Calculated properties

Compound	Case	Theory	Remark	Result
H-covered Si(110)	reaction Si2H6(g) + H* → SiH3* + SiH4(g) (exchange with a surface group; the molecule's Si atom gives one of its own H atoms to the leaving group, and takes the surface's) at a surface Si atom, 1.25 nm² surface cell	ωB97M-V//r2SCAN+rVV10 with a CCSD(T) cluster correction	not checked against measurements	E_ads of the unreacted molecule (negative = bound) -0.27 eV; energy change on going from the separated reactants to the separated products -0.26 eV; E_rxn with the gaseous product still adsorbed, relative to the separated reactants -0.45 eV; energy of desorption of the gaseous product 0.19 eV
fluorine-passivated wurtzite ZnO(10-10) with 11.9 fluorine atoms per nm²	ligand transfer F* + GeCl4 → Cl* + GeFCl3, which hands Cl to a top Zn atom (originally bonded to 4 F and 1 O), 1.34 nm² surface cell	RPBE//r2SCAN+rVV10	not checked against measurements; the surface is metastable, as it has a lower form	adsorption energy E_ads prior to reaction, with negative values for exothermic adsorption 0.41 eV; energy change of reaction, separated reactants to products after desorption -0.32 eV; energy change from the separated reactants to the products as adsorbed, desorption not included -0.02 eV; ΔE_des of the gaseous product -0.30 eV
clean GaP(001) with the (2×4) mixed-dimer reconstruction	reaction AsH3(g) → AsH2* + H* (dissociative adsorption; AsH2 goes to the Ga atom and H to the P atom) at the two atoms of one dimer (bare Ga and bare P), 2.36 nm² surface cell	r2SCAN+rVV10	not checked against measurements	E_ads of the unreacted molecule (negative = bound) -0.56 eV; energy of reaction, from isolated reactants to product -1.14 eV
hydroxylated α-cristobalite SiO2(101) with 4.9 single silanols per nm²	reaction O-Si(nPr)(OMe)2* + H2O → O-Si(nPr)(OH)(OMe)* + MeOH (co-reactant's ligand exchange; following O-H* + Si(nPr)(OMe)3 → O-Si(nPr)(OMe)2* + MeOH; the grafted Si is bonded to one O of the surface), 1.63 nm² surface cell	ωB97M-V//r2SCAN+rVV10	not checked against measurements	E_ads of the unreacted molecule (negative = bound) -0.66 eV; energy change on going from the separated reactants to the separated products 0.17 eV; reaction energy for the lowest-energy site found, between separated reactants and separated products -0.02 eV; E_rxn with the gaseous product still adsorbed, relative to the separated reactants -0.41 eV; energy of desorption of the gaseous product 0.58 eV
clean Cu2O(111)	ligand transfer O* + NbF5 → O-NbF4* + F*, which hands F to a top Cu atom (originally bonded to 1 O), 1.24 nm² surface cell	r2SCAN+rVV10	not checked against measurements; a ligand has nearly transferred in the adsorbed state; a surface atom is also pulled from its site; an electron probably moves on adsorption; its electronic state is in doubt; other bonds change too; the surface has already gained unpaired spins	adsorption energy E_ads prior to reaction, with negative values for exothermic adsorption -1.98 eV
clean In2O3(111), bixbyite (D5_3) structure	ligand transfer O* + SOCl2 → O-SOCl* + Cl*, which hands Cl to a top In atom (originally bonded to 5 O), 1.78 nm² surface cell	HSE06-D3(BJ)//r2SCAN+rVV10	not checked against measurements	adsorption energy E_ads prior to reaction, with negative values for exothermic adsorption -1.11 eV
hydroxylated monoclinic HfO2(001), with 7.6 bridging OH per nm²	reaction O-H* + InMe3 → O-InMe2* + CH4 (first ligand exchange), 1.06 nm² supercell	RPBE//r2SCAN+rVV10	not checked against measurements	binding energy of the reactant to the surface (negative if bound) 0.19 eV; final-state energy with the by-product desorbed, referenced to the isolated reactants -1.05 eV; net energy change for adsorption plus surface reaction, starting from separated reactants and excluding product desorption -0.85 eV; volatile by-product desorption energy -0.20 eV
Si0.5Ge0.5(100)-(2×1) surface, each dimer atom capped by one Cl	etch step (*Ge)(*Si)SiCl2 + HCl(g) → (*Si)SiCl3 + *GeH (HCl breaking the Si-Ge back bond; once the site has reacted with 1 HCl), 1.22 nm² surface cell	HSE06-D3(BJ)//r2SCAN+rVV10 with a ωB97M-V cluster correction	not checked against measurements; includes the strain of a crowded layer; one random arrangement of the alloy	adsorption energy E_ads prior to reaction, with negative values for exothermic adsorption -0.17 eV
H-covered Ge(111)	reaction SnCl4(g) + H* → SnCl3* + HCl(g) (exchange with a surface group; the two bonds swap partners) at a surface Ge atom, 1.25 nm² surface cell	RPBE//r2SCAN+rVV10	not checked against measurements	E_ads of the unreacted molecule (negative = bound) 0.22 eV; energy change on going from the separated reactants to the separated products -0.02 eV; E_rxn with the gaseous product still adsorbed, relative to the separated reactants 0.01 eV; energy of desorption of the gaseous product -0.03 eV
clean Si(001)-(2×1) with a single substitutional Sn in the top layer, at the nearest equivalent site not directly bonded to the reaction site	reaction PH3(g) → PH2* + H* (dissociative adsorption) at the two atoms of one dimer (bare Si and bare Si), 2.36 nm² surface cell	RPBE//r2SCAN+rVV10	not checked against measurements; the adsorbed state is at another site	E_ads of the unreacted molecule (negative = bound) -0.80 eV
(2×1) phase of H-covered Si(001)	reaction Cl(g) + H* → HCl(g) (abstraction by a radical) at a surface Si atom, 2.36 nm² surface cell	HSE06-D3(BJ)//r2SCAN+rVV10	not checked against measurements; an electron probably moves on adsorption; other bonds change too; the surface has already gained unpaired spins	E_ads of the unreacted molecule (negative = bound) -1.79 eV
otherwise H-passivated Si(001)-2×1 surface	reaction Ge2H6(g) → GeH3* + GeH3* (dissociative adsorption; GeH3 goes to the Si atom and GeH3 to the C atom) at the two atoms of one dimer (bare Si and bare C), 2.36 nm² surface cell	rev-vdW-DF2//r2SCAN+rVV10	not checked against measurements	E_ads of the unreacted molecule (negative = bound) -0.39 eV; product energy referenced to the separated reactants, at the energetically preferred site found -2.13 eV
clean β2(2×4) reconstruction of GaAs(001)	reaction GaCl3(g) → GaCl2* + Cl* (dissociative adsorption) at the two atoms of one dimer (bare As and bare As), one of the top dimers, in-plane cell area 2.55 nm²	HSE06-D3(BJ)//r2SCAN+rVV10	not checked against measurements	E_ads of the unreacted molecule (negative = bound) -1.85 eV; energy of reaction, from isolated reactants to product -1.07 eV
α-AlF3 (11-20) surface	ligand transfer F* + TiCl4 → Cl* + TiFCl3, which hands Cl to a top Al atom (originally bonded to 5 F), 1.39 nm² surface cell	HSE06-D3(BJ)//r2SCAN+rVV10	not checked against measurements; a ligand has nearly transferred in the adsorbed state	adsorption energy E_ads prior to reaction, with negative values for exothermic adsorption -1.48 eV
β-phase Si3N4(0001) with surface group densities of 6.0 nm⁻² (NH2) and 6.0 nm⁻² (NH)	reaction N-H* + SiH3(NSi2H6) → N-SiH2(NSi2H6)* + H2 (first ligand exchange), 1.50 nm² surface cell	RPBE//r2SCAN+rVV10	not checked against measurements	E_ads of the unreacted molecule (negative = bound) 0.38 eV; energy change on going from the separated reactants to the separated products 0.08 eV; reaction energy for the lowest-energy site found, between separated reactants and separated products -0.15 eV; E_rxn with the gaseous product still adsorbed, relative to the separated reactants 0.28 eV
F-covered amorphous Al2O3 (7.2 F atoms/nm²)	ligand transfer F* + SiHCl(CH3)2 → H* + SiFCl(CH3)2, which hands H to a top Al atom (originally bonded to 2 O and 2 F), 1.11 nm² surface cell	HSE06-D3(BJ)//r2SCAN+rVV10	not checked against measurements; one patch of a glass that a learned potential made; the surface is metastable, as it has a lower form	adsorption energy E_ads prior to reaction, with negative values for exothermic adsorption -0.96 eV; energy change of reaction, separated reactants to products after desorption 0.35 eV; energy change from the separated reactants to the products as adsorbed, desorption not included -0.33 eV; ΔE_des of the gaseous product 0.68 eV